- the reactant complex of the gas-phase protolysis Ti(OH)I3 + H2O → Ti(OH)2I2 + HI, singlet: ωB97X-D3(BJ) d(Ti–I) for the bond broken by the reaction 2.60 Å, Mayer bond order of the reaction's scissile Ti–I bond 1.04, d(H–O) for the bond broken by the reaction 0.97 Å, Mayer bond order of the reaction's scissile H–O bond 0.94, Ti–O distance (bond formed in the reaction) 2.25 Å, Ti-O MBO (bond formed on reaction) 0.39